Simulation summary

SiH2I2 + HCOOH → SiH2IOCHO + HI (gas-phase protonolysis)
functional: ωB97X-D3(BJ)
length of the reacting Si–I bond in the first reactant: 2.41 Å
first-reactant Mayer bond order for the Si–I bond that undergoes reaction: 1.18
Hirshfeld atomic charge on silicon in reactant 1: 0.24 e
length of the hydrogen–oxygen bond that reacts in the second reactant: 0.97 Å
H-O Mayer BO (reacting bond, reactant 2): 0.95

the gas-phase reaction Pd(MeCp)2 → Pd(MeCp) + MeCp
functional: ωB97M(2)//PBE0-D3(BJ)
remark: not checked against measurements; a ground state's spin is unsure
BDE at 298 K: 257.4 kJ/mol

amorphous InGaZnO4 with 6.9 OH per nm², reaction [C4H9S]* + MoO2Cl2 → Cl* + [C4H9S]MoO2Cl at a full inhibitor layer of butanethiol (bound by BuSH + OH* → C4H9S* + H2O; 5.2 per nm²), less one molecule per cell,, 1.16 nm² cell, gas at 10 Pa
functional: transition-state theory on optB88-vdW//r²SCAN+rVV10
remark: not checked against measurements; an unconfirmed saddle; one patch of a glass that a learned potential made; the slab has a lower form; with estimated vibrations
activation energy for reaction out of the adsorbed state from the Arrhenius equation at 400 °C: 0.18 eV
log10 of the forward rate constant from the adsorbed state (s⁻¹) at 400 °C: 11.8
lg(k_rev/s⁻¹), T = 400 °C: 10.7
base-10 logarithm of the reactive sticking coefficient, 400 °C: -1.5

H-terminated Si(110), reaction SnH4(g) + H* → SnH3* + H2(g) (exchange with a surface group; the molecule's Sn atom gives one of its own H atoms to the leaving group, and takes the surface's) at a surface Si atom, slab model with a 1.25 nm² lateral cell
functional: ωB97M-V//r²SCAN+rVV10 with a CCSD(T) cluster correction
remark: not checked against measurements
surface reaction barrier from the adsorbed reactant, E_act: 2.10 eV
apparent activation energy (TS relative to the separated reactants): 1.88 eV
reverse activation energy from the adsorbed products: 2.38 eV
energetic span of the reaction path, desorption included (largest rise from any state to a later one): 2.10 eV

product complex (PC) of Si(CH3)3(OCH3)(g) + Si(O)(OSiH3)3(g) → Si(CH3)3(OCH2)(g) + Si(OH)(OSiH3)3(g), doublet; second reactant: a molecular model of a non-bridging oxygen, which is an Si-O radical; surface modeled: silica
functional: ωB97X-D3(BJ)
ΔS with respect to the free reactants at 298 K and 1 bar: -209.7 J/(mol K)
Hirshfeld fragment charge (first reactant): 0.27 e
net spin population (α − β) on the first reactant moiety: 0.96

gas-phase CF2Br⁺ production via e⁻ + C2F5Br → CF2Br⁺ + CF3 + 2e⁻, parent molecule: bromopentafluoroethane
functional: CCSD(T)//ωB97X-D3(BJ)
0 K thermochemical threshold energy: 12.34 eV

an isolated pair of neutral N and Pd atoms, lowest electronic state found, head-on collision, by centre-of-mass energy
functional: scalar-relativistic r²SCAN
remark: not checked against measurements
distance of closest approach at 1 eV: 1.391 Å
distance of closest approach at 3 eV: 1.330 Å
distance of closest approach at 10 eV: 1.201 Å
distance of closest approach at 30 eV: 1.031 Å
distance of closest approach at 100 eV: 0.817 Å
distance of closest approach at 300 eV: 0.631 Å

nitrogen substituting for oxygen in amorphous indium zinc oxide with In:Zn = 1:3, on a fourfold-coordinated O site with Zn neighbors at 1.92, 1.96, 1.99 and 2.02 Å in the defect-free host
functional: r2SCAN
remark: a learned potential made the glass; not checked against measurements, and a related check on crystals missed; one site in one model; in a larger cell the conduction band may take its electrons
charge-state transition level (-/+) referenced to the VBM: 0.92 eV

wurtzite-structure GaN alloyed with Sc at 41.7% cation-site occupancy, Sc atoms filling entire columns along c, Ga28Sc20N48 supercell, cell shape and volume relaxed to zero stress
functional: HSE06 on r²SCAN+rVV10 geometries
remark: this method missed its lab check
theoretical bandgap (counting any defect levels): 3.94 eV

beta-trisilicon tetranitride [P63/m], substitutional antimony on the silicon site, q = +1, defect density 1×10²⁰ cm⁻³, without phonon-carrier scattering, orientational average
functional: PBEsol (partly with r²SCAN force constants) + T-matrix and Boltzmann transport
remark: the same calculation in r2SCAN missed its lab check on dopants that give free carriers; may not be converged in the phonon mesh; this method makes the pure crystal's conductivity far too high
lattice thermal conductivity κL at 300 K in the mass-only approximation for defect scattering: 71.9 W/(m K)

native copper oxide modeled as Cu2O(100) with 5.6 bridging OH nm⁻², reaction [C5H7O2]* + HfCl4 → Cl* + [C5H7O2]HfCl3* at a full inhibitor layer of acetylacetone (enol) (bound by Hacac + OH* → C5H7O2* + H2O; 2.8 per nm²), surface cell area 1.43 nm², p = 10 Pa
functional: transition-state theory on HSE06-D3(BJ)//r²SCAN+rVV10
remark: not checked against measurements; from a constrained structure, not a true saddle; with estimated vibrations
activation energy for reaction out of the adsorbed state from the Arrhenius equation at 250 °C: 0.39 eV
log10 of the forward rate constant from the adsorbed state (s⁻¹) at 250 °C: 8.2
log10(forward TOF / s⁻¹) at 250 °C, without the back reaction: -1.1

N_Cu defect 1.0 Å beneath the Al-terminated (001) surface of θ-CuAl2, off-site relaxation of N
functional: rev-vdW-DF2
remark: metastable, as a structure with a displaced host atom lies lower
Δz of N from the topmost clean-surface atoms (positive outward): 0.33 Å
off-site displacement of N: 1.31 Å
minimum N–Al interatomic distance: 1.97 Å
Bader charge on N: -2.40 e
maximum displacement of the host atoms: 0.40 Å

gas-phase dissociation tfac⁻ → CH3C(O)CHCO + CF3⁻, parent molecule: the neutral radical of the trifluoroacetylacetonato ligand
functional: ωB97M-V//ωB97X-D3(BJ)
remark: not checked against measurements
dissociation energy D_0: 2.81 eV

C-face 4H-SiC(000-1) with 1 ML of H in on-top sites, surface C atom (bonded to 3 Si, and to O of the adsorbate; level with the adsorbate-free surface's top heavy atom) beside reacted atomic O (turned into OH (with H from the slab, on C)), 1.02 nm⁻² coverage
functional: r²SCAN+rVV10
remark: other products may be lower
C–Si bond length: 1.89 Å
surface–adsorbate C–O bond length: 1.48 Å

a shorted capacitor of polar (Pca21) Hf0.5Zr0.5O2 (001) between NiO2-ended LaNiO3(001) electrodes, 8 cation planes thick, ordered alloy, cubic perovskite LaNiO3 strained to fit the film, abrupt single-domain model, polarization counted from cubic fluorite
functional: PBEsol on r²SCAN+rVV10 geometries
remark: the same calculation in r2SCAN+rVV10 missed its lab check; the electrode is strained by up to 6.2%; an electrode reconstructed; a band edge is near the Fermi level in r2SCAN+rVV10, so carriers may spill into the film; includes any change in the interface's bonding
electron barrier with polarization pointing away from the electrode minus that with it pointing toward the electrode: 0.24 eV

molybdenum monophosphide [P-6m2], freestanding 0.84 nm (10-10) film, [0001] transport at 300 K, asymmetrically terminated film of 6 atomic planes, P-terminated top side decorated with ordered N adatoms at an areal density of 9.7 nm⁻²
functional: RPBE on rescaled r²SCAN geometries
remark: not checked against measurements
conductance per unit width in the ballistic limit (Fermi energy shifted by -0.2 eV): 6.80 G₀/nm
conductance per unit width in the ballistic limit (Fermi energy shifted by -0.1 eV): 6.26 G₀/nm
conductance per unit width in the ballistic limit (Fermi energy shifted by +0.1 eV): 7.26 G₀/nm
conductance per unit width in the ballistic limit (Fermi energy shifted by +0.2 eV): 7.98 G₀/nm

Rh(acac)(CO)2 adsorbed on Rh(111) precovered with 7.6 O per nm², 1.57 nm² cell, acac: acetylacetonate
functional: r²SCAN+rVV10//rev-vdW-DF2
remark: the same calculation in rev-vdW-DF2 missed its lab check on clean surfaces; the layer rearranges into a higher form than its reference, and a lower one may exist; the search may have missed a lower arrangement of the layer; the slab's lower magnetic state isn't used
adsorption energy E_ads (negative = bound): -2.17 eV
coverage-induced change in adsorption energy from the clean surface (positive if weaker): 1.77 eV

clean Mo(110), 1,2,4-triazole adsorbed, 1.12 nm² of surface per supercell
functional: transition-state theory on optB88-vdW//r²SCAN+rVV10
remark: not checked against measurements
Arrhenius activation energy of molecular desorption at 250 °C: 2.03 eV
base-10 logarithm of the rate constant for desorption of the intact molecule in s⁻¹ at 150 °C: -5.7
base-10 logarithm of the rate constant for desorption of the intact molecule in s⁻¹ at 250 °C: -1.0
base-10 logarithm of the rate constant for desorption of the intact molecule in s⁻¹ at 350 °C: 2.1
base-10 logarithm of the rate constant for desorption of the intact molecule in s⁻¹ at 450 °C: 4.3

a free-standing (001) film of 2 cation layers cut from polar orthorhombic (Pca21) Hf0.5Zr0.5O2, polar axis c, Hf and Zr in alternate planes, with 2 H2O taken up on each face and 1 × (H⁺ taken off on the positive face and H⁺ added on the negative face) per 26 Å² cell
functional: HSE06 on r²SCAN+rVV10 geometries
remark: this method missed its lab check; sensitive to the arrangement of H; the k-mesh can miss a band edge
ionisation potential from the bulk valence band maximum at the positively polarised face: 6.81 eV
E_vac − E_VBM(bulk) at the negative polar surface: 6.95 eV

titanium monosilicide [Pnma], freestanding 0.59-nm-diameter nanowire oriented along the [100] direction, 12 atoms per unit cell, composition Ti6Si6
functional: PBEsol on rescaled r²SCAN geometries
remark: partly reconstructed from the ideal cut
largest atomic moment, m_max: 0.70 μ_B
algebraically smallest magnetic moment on any atom (largest moment defined as positive): -0.66 μ_B
net magnetic moment per 12-atom cell (sum of atomic moments): 1.18 μ_B

isolated system of one neutral silicon atom and one neutral iodine atom, most stable electronic state found, E = 0 for the dissociated atoms
functional: scalar-relativistic r²SCAN
remark: not checked against measurements
potential energy of interaction with the atoms 0.25 Å apart: 7872.4 eV
potential energy of interaction with the atoms 0.3 Å apart: 5254.5 eV
potential energy of interaction with the atoms 0.35 Å apart: 3627.8 eV
potential energy of interaction with the atoms 0.4 Å apart: 2555.8 eV
potential energy of interaction with the atoms 0.45 Å apart: 1851.9 eV
potential energy of interaction with the atoms 0.5 Å apart: 1381.1 eV

amorphous Al2O3 at a coverage of 7.2 OH/nm² after conversion of one O-H* site to O-Ru(CO)3(tmm·H)* by Ru(tmm)(CO)3 with no gaseous byproduct, reaction Ru(CO)3(tmm·H)* + H2 → Ru(CO)2(tmm·H)(H2)* + CO, surface cell area 1.11 nm², p = 10 Pa
functional: transition-state theory on rev-vdW-DF2//r²SCAN+rVV10
remark: not checked against measurements; one patch of a glass that a learned potential made; the precursor's own reaction is doubtful; the slab has a lower form; with estimated vibrations
Ea,des of the gaseous product at 250 °C (Arrhenius): 0.16 eV
log10 of the desorption rate constant of the gaseous product in s⁻¹ at 250 °C: 11.9

wurtzite AlN co-doped with Sr (4.17% of cation sites) and Si (4.17% of cation sites), zero external stress, random alloy modelled by one Al44Sr2Si2N48 SQS, no domain walls
functional: LDA
remark: not checked against measurements
stiffness coefficient C11: 362 GPa
stiffness coefficient C12: 139 GPa
stiffness coefficient C13: 113 GPa
stiffness coefficient C33: 350 GPa
stiffness coefficient C44: 105 GPa

SiI2CH3* → SiICH3* + I* on the Si-terminated tetragonal WSi2(112) surface
functional: rev-vdW-DF2
remark: this method missed its lab check
energy barrier for the surface reaction from the adsorbed initial state: 0.36 eV

H3PO4-promoted Si–N bond cleavage by H2O in aqueous solution at a Si(OH)-NH corner of the silicon nitride model cage Si4(NH)6 (H on the other corners), 3 extra explicit H2O, [etchant] = 1 M, associative pathway
functional: ωB97M-V/C-PCM//B3LYP-D4
remark: this method missed its lab check
Gibbs free energy of association of the separated reactants into the reactant complex at 25 °C: -4.5 kJ/mol
G(TS1) − G(separated reactants) for Si–O formation at 25 °C: 25.7 kJ/mol
ΔG(INT1, adduct) at 25 °C relative to separated reactants: -26.1 kJ/mol
Gibbs free energy of the second transition state (H transfer) relative to the separated reactants at 25 °C: -1.8 kJ/mol
ΔG(separated reactants → adduct Int2) at 25 °C: -34.9 kJ/mol
Gibbs free energy of TS3 (Si-O bond formation) relative to the separated reactants at 25 °C: 17.7 kJ/mol

isolated system of one neutral strontium atom and one neutral cadmium atom, lowest-energy electronic solution found
functional: scalar-relativistic r²SCAN
highest occupied orbital eigenvalue εH at 0.7 Å: -3.45 eV
highest occupied orbital eigenvalue εH at 0.8 Å: -3.58 eV
highest occupied orbital eigenvalue εH at 0.9 Å: -3.48 eV
highest occupied orbital eigenvalue εH at 1 Å: -3.49 eV
highest occupied orbital eigenvalue εH at 1.1 Å: -3.49 eV
highest occupied orbital eigenvalue εH at 1.2 Å: -3.44 eV

amorphous In-Ga-Zn oxide (In:Ga:Zn = 3:2:1), O atom (neighbours Ga at 1.84 Å (which has 4 O), Zn at 2.14 Å (6 O), In at 2.27 Å (5 O), In at 2.31 Å (6 O); 3.29 Å from the defect) at an O vacancy (charge +2; the missing O was bonded to 2 In, 1 Ga and 1 Zn; nearest metals Zn at 2.5 Å, In at 2.8 Å, Ga at 2.8 Å, In at 3.3 Å and In at 3.5 Å)
functional: r²SCAN ΔSCF
remark: not checked against measurements; a learned potential made the glass; includes a lasting rearrangement of the glass; without the cell's charged background, about 0.2 eV higher per unit of positive charge
EB(O 1s) − ⟨EB(O 1s, defect-free film)⟩: 0.22 eV

reaction TiSi(s) + SiH4(g) → TiSi2(s) + 2 H2(g)
functional: RPBE//rev-vdW-DF2
remark: not checked against measurements
reaction energy (electronic): -0.08 eV
free energy change of the reaction at 200 °C, 1 bar of each gas: -0.61 eV
free energy change of the reaction at 300 °C, 1 bar of each gas: -0.71 eV
free energy change of the reaction at 400 °C, 1 bar of each gas: -0.82 eV

MoCl5/AlN(0001) with NH2 and NH3 on the top-layer Al atoms in a 3:1 ratio, coverage 1.00 per nm², reacted: split into MoNH2Cl4 (with NH2 from the surface, unbound) and Cl (on Al), 1 Mo-Cl bond opened
functional: rev-vdW-DF2//r²SCAN+rVV10
remark: not checked against measurements; the slab has an unscreened polarization field; other products may be lower
energy change on reactive adsorption of the gas-phase molecule (negative if exothermic): -1.47 eV

calcium monosilicide [Cmcm], missing calcium atom
functional: r2SCAN
ΔV_rel, 96-site supercell: -1.8 Å³

CCCCC* → CCCC* + C* on Al-terminated Al3Ta(110)
functional: rev-vdW-DF2
remark: not checked against measurements
surface reaction energy ΔE, each adsorbate in its own cell: 0.72 eV

isolated system of one neutral titanium atom and one neutral bismuth atom, lowest electronic state found, positive when Bi carries the partial positive charge
functional: scalar-relativistic r²SCAN
electric dipole moment at an internuclear distance of 2.2 Å: -4.31 D
electric dipole moment at an internuclear distance of 2.4 Å: -4.66 D